According to PET-OMat-S (machine-learned potential), γ′-Fe4C has a cell volume per atom of 11 Å³/atom.
At the PBE level, MgZnO2 in Pmn2_1, no. 31 (-3% strain applied along the [010] axis) shows an energy relative to the unstrained structure of 4.337 meV/atom and a uniaxial tensile stress (negative in compression) of -3.481 GPa.